Hf2Zr3Al (space group Pmc2_1)
functional: r2SCAN meta-GGA
orbital-resolved DOS at E_F for Hf 5d (eV⁻¹ per Hf atom): 1.07
orbital-resolved DOS at E_F for Zr 4d (eV⁻¹ per Zr atom): 0.93
orbital-resolved DOS at E_F for Al 3p (eV⁻¹ per Al atom): 0.33